| formula | symmetry | functional | remark | result |
|---|---|---|---|---|
| PtCaP | I41md, no. 109 | MACE-MPA-0 (machine-learned potential) | without LO-TO splitting | maximum zone-center phonon frequency (no LO-TO splitting) 309 cm⁻¹ |
| CdZn2BeTe4 | P-42m, no. 111 | PET-OMat-S (machine-learned potential) | - | E_form -0.4 eV atom⁻¹ |
| Na2Ag2Br3I | P4/mmm | r2SCAN meta-GGA | - | E_form -1.1 eV atom⁻¹ |
| CaNaCO3F | P-6m2, no. 187 | GW (G₀W₀@r²SCAN) | - | calculated energy band gap 6.9 eV |